[r2SCAN+rVV10] CsLiPbCl6 [P312]: mean Bader atomic volume of cesium = 38.8 Å^3, mean Bader atomic volume of lithium = 3.6 Å^3, mean Bader atomic volume of lead = 16.4 Å^3, mean Bader atomic volume of chlorine = 33.2 Å^3
[r2SCAN+U] PuBaO4 [No. 57]: mean Bader atomic volume of barium = 23.4 Å^3, mean Bader atomic volume of plutonium = 14.1 Å^3, mean Bader atomic volume of oxygen = 14.5 Å^3
[r²SCAN] CePS [No. 62]: mean Bader atomic volume of cerium = 19.4 Å^3, mean Bader atomic volume of phosphorus = 22.1 Å^3, mean Bader atomic volume of sulfur = 25.5 Å^3
[r²SCAN] Cu2Ni5La4 [No. 10]: mean Bader atomic volume of lanthanum = 22.2 Å^3, mean Bader atomic volume of nickel = 18.1 Å^3, mean Bader atomic volume of copper = 18.9 Å^3
[r²SCAN] Ga5CuIrLa [No. 44]: mean Bader atomic volume of lanthanum = 22.6 Å^3, mean Bader atomic volume of iridium = 23.3 Å^3, mean Bader atomic volume of copper = 15.6 Å^3, mean Bader atomic volume of gallium = 16.4 Å^3
[r²SCAN] Al5Ir2 [No. 194]: mean Bader atomic volume of iridium = 37.2 Å^3, mean Bader atomic volume of aluminum = 6.7 Å^3
[r²SCAN] Ga4Co9Ce [No. 140]: mean Bader atomic volume of cerium = 20.0 Å^3, mean Bader atomic volume of cobalt = 12.5 Å^3, mean Bader atomic volume of gallium = 13.7 Å^3
[r2SCAN+U] Ti5Mn3Ca3Sr5O24 [No. 1]: mean Bader atomic volume of strontium = 14.9 Å^3, mean Bader atomic volume of calcium = 11.6 Å^3, mean Bader atomic volume of manganese = 6.6 Å^3, mean Bader atomic volume of titanium = 6.6 Å^3, mean Bader atomic volume of oxygen = 12.1 Å^3
[r²SCAN] In2Cu3Ba [No. 63]: mean Bader atomic volume of barium = 27.8 Å^3, mean Bader atomic volume of copper = 19.0 Å^3, mean Bader atomic volume of indium = 22.6 Å^3
[r²SCAN] Zn4AgSr2Si3 [No. 115]: mean Bader atomic volume of strontium = 18.3 Å^3, mean Bader atomic volume of silver = 21.7 Å^3, mean Bader atomic volume of zinc = 16.5 Å^3, mean Bader atomic volume of silicon = 23.2 Å^3
[r²SCAN] Sn2CuPtLa [No. 11]: mean Bader atomic volume of lanthanum = 23.1 Å^3, mean Bader atomic volume of platinum = 26.3 Å^3, mean Bader atomic volume of copper = 17.1 Å^3, mean Bader atomic volume of tin = 22.1 Å^3
[r2SCAN+rVV10] Cs4HTeBr [No. 107]: mean Bader atomic volume of cesium = 41.2 Å^3, mean Bader atomic volume of hydrogen = 15.8 Å^3, mean Bader atomic volume of tellurium = 65.0 Å^3, mean Bader atomic volume of bromine = 51.5 Å^3
[r²SCAN] Pd5La3 [No. 189]: mean Bader atomic volume of lanthanum = 21.4 Å^3, mean Bader atomic volume of palladium = 23.2 Å^3
[r²SCAN] Ca2Ni4InAs3 [P-4m2]: mean Bader atomic volume of calcium = 13.2 Å^3, mean Bader atomic volume of nickel = 14.7 Å^3, mean Bader atomic volume of indium = 19.1 Å^3, mean Bader atomic volume of arsenic = 21.2 Å^3
[r²SCAN] Pd3BaSi [No. 74]: mean Bader atomic volume of barium = 25.4 Å^3, mean Bader atomic volume of palladium = 21.6 Å^3, mean Bader atomic volume of silicon = 14.5 Å^3
[r²SCAN] delafossite CuRhO2 [R-3m]: mean Bader atomic volume of copper = 15.1 Å^3, mean Bader atomic volume of rhodium = 11.8 Å^3, mean Bader atomic volume of oxygen = 9.9 Å^3